[PBEsol] As6 Mg4 P1 V1 in Cm: calculated band gap = 0.00 eV